[r2SCAN+rVV10] amorphous SiO2 with 4.1 OH/nm², reaction O-[C5H13O2Si]* + RuCp2 → O-Ru(C5H5)* + [C5H13O2Si]C5H5 (RuCp2 = bis(cyclopentadienyl)ruthenium) at a full inhibitor layer of trimethoxy(propyl)silane (bound by Si(nPr)(OMe)3 + H* → SiC5H13O2* + CH4O; 2.8 per nm²), less one molecule per cell,, 1.45 nm² surface unit cell (remark: not checked against measurements; a higher saddle may lie on the way; from a constrained structure, not a true saddle; one patch of a glass that a learned potential made; the slab has a lower form): E_TS relative to the separated reactants = 3.06 eV, transition-state energy relative to the adsorbed state = 3.79 eV
[rev-vdW-DF2//r2SCAN+rVV10] Ru (0001), bare, reaction RuCp2 → C10H9Ru* + H* (by C-H scission; RuCp2 = bis(cyclopentadienyl)ruthenium) at a full inhibitor layer of butanal (bound by butanal → C4H7O* + ½ H2; 3.8 per nm²), less one molecule per cell,, 1.57 nm² surface unit cell (remark: not checked against measurements; the inhibitors move aside, over an unknown barrier): E_TS relative to the separated reactants = -0.36 eV, transition-state energy relative to the adsorbed state = 0.42 eV, shift of the transition-state energy by the inhibitor, inhibited less uninhibited surface, each at its best site = 1.35 eV, ΔE_rxn (separated reactants → adsorbed products) = -1.19 eV